monoclinic BaSe2 (C2/c); r2SCAN+rVV10; Ba 5p orbital occupancy per atom: 6.0; normalized first moment of the occupied Ba 5p projected density of states about the VBM: -12.36 eV; Se 4p orbital occupancy per atom: 4.8; normalized first moment of the occupied Se 4p projected density of states about the VBM: -2.00 eV